DFT results

amorphous InGaZnO4 (cooled at 270 K/ps), O atom (bonded to 2 In and 2 Zn at 1.91 to 2.25 Å), defect-free, quenched sample 1 by LAK on r²SCAN geometries (remark: such values missed their lab check; a learned potential made the glass) => C_Q(¹⁷O) 1.50 MHz